Computed values

F4La2S2Sr (space group I4/mmm, #139) / DFT (PBEsol) / compression modulus: 93 GPa
Cd4HgS2SeTe2 (space group Cm, #8) / PET-OMAD-S (machine-learned potential) / compression modulus: 49 GPa
HgIrMoNi (space group I4/mmm, #139) / HSE06 hybrid DFT / compression modulus: 204 GPa
CdCu2O4 (space group Fd-3m, #227) / SevenNet-l3i5 (machine-learned potential) / compression modulus: 139 GPa
NbNi3 (space group P63/mmc, #194) / DFT (PBEsol) / compression modulus: 235 GPa
Cd5Se4Te (space group I-4) / bond-order (force field) / compression modulus: 47 GPa
CuNiSc (space group Cmcm, #63) / PET-OMat-S (machine-learned potential) / compression modulus: 113 GPa
Y2SiSe (space group R-3m) / PET-OMat-S (machine-learned potential) / compression modulus: 64 GPa
Ir3LaMg3Y2 (space group Amm2, #38) / PET-OMat-S (machine-learned potential) / compression modulus: 87 GPa
HKNaP (space group P3m1, #156) / r2SCAN meta-GGA / compression modulus: 19 GPa
VMoP2 (space group P-3m1) / DFT (PBEsol) / compression modulus: 214 GPa
Ni4Sn2YZn (space group R-3m, #166) / SevenNet-0 (machine-learned potential) / compression modulus: 93 GPa
BiO4Y (space group P2/c, #13) / DFT (PBEsol) / compression modulus: 132 GPa
La8SiGeP4Se2 (space group P-1) / PET-MAD-S 1.6 (machine-learned potential) / compression modulus: 63 GPa
Ge4IrPd2Pt (space group Pm, #6) / r2SCAN meta-GGA / compression modulus: 159 GPa
Al5BaSc4 (space group P4/mmm, #123) / PET-MAD-S 1.6 (machine-learned potential) / compression modulus: 60 GPa